Computed values

ZrO2 (Pca21), Rh on Zr's site
functional: DFT-HSE06
closest rhodium–oxygen distance, charge state +2: 1.80 Å
displacement of Rh from the lattice site in charge state +2: 0.36 Å
closest rhodium–oxygen distance, charge state +1: 1.80 Å
displacement of Rh from the lattice site in charge state +1: 0.34 Å
closest rhodium–oxygen distance, charge state 0: 1.95 Å
displacement of Rh from the lattice site in charge state 0: 0.30 Å

bixbyite yttrium sesquioxide, Rh on the Y site, on the 8a site with 6 O neighbours at a mean 2.28 Å
functional: DD-RSH-CAM
remark: this charge state isn't settled
closest rhodium–oxygen distance, charge state 0: 2.13 Å
displacement of Rh from the lattice site in charge state 0: 0.00 Å
closest rhodium–oxygen distance, charge state -1: 2.20 Å
displacement of Rh from the lattice site in charge state -1: 0.00 Å
closest rhodium–oxygen distance, charge state -2: 2.50 Å
displacement of Rh from the lattice site in charge state -2: 0.00 Å

cubic diindium trioxide, Rh on the In site, on the 8a site with 6 O neighbours at a mean 2.18 Å
functional: DFT-HSE06
closest rhodium–oxygen distance, charge state +4: 1.87 Å
displacement of Rh from the lattice site in charge state +4: 0.00 Å
closest rhodium–oxygen distance, charge state +2: 1.88 Å
displacement of Rh from the lattice site in charge state +2: 0.00 Å
closest rhodium–oxygen distance, charge state +1: 1.99 Å
displacement of Rh from the lattice site in charge state +1: 0.00 Å

rhombohedral IGZO (ZnInGaO4) (R3m, no. 160), Rh on the Zn site
functional: DD-RSH-CAM
closest rhodium–oxygen distance, charge state 0: 2.08 Å
displacement of Rh from the lattice site in charge state 0: 0.24 Å

alpha-Al2O3 (R-3c), Rh on Al's site
functional: DFT-HSE06
closest rhodium–oxygen distance, charge state +2: 1.89 Å
displacement of Rh from the lattice site in charge state +2: 0.07 Å
closest rhodium–oxygen distance, charge state +1: 1.93 Å
displacement of Rh from the lattice site in charge state +1: 0.06 Å
closest rhodium–oxygen distance, charge state 0: 2.00 Å
displacement of Rh from the lattice site in charge state 0: 0.08 Å

B-ditantalum pentoxide, Rh on the Ta site
functional: DFT-r2SCAN
closest rhodium–oxygen distance, charge state 0: 1.79 Å
displacement of Rh from the lattice site in charge state 0: 0.14 Å
closest rhodium–oxygen distance, charge state -1: 1.89 Å
displacement of Rh from the lattice site in charge state -1: 0.17 Å
closest rhodium–oxygen distance, charge state -2: 1.95 Å
displacement of Rh from the lattice site in charge state -2: 0.18 Å

hexagonal La2O3 (P-3m1), Rh on La's site
functional: DD-RSH-CAM
closest rhodium–oxygen distance, charge state +1: 1.86 Å
displacement of Rh from the lattice site in charge state +1: 0.98 Å
closest rhodium–oxygen distance, charge state 0: 1.86 Å
displacement of Rh from the lattice site in charge state 0: 1.05 Å
closest rhodium–oxygen distance, charge state -1: 1.96 Å
displacement of Rh from the lattice site in charge state -1: 1.09 Å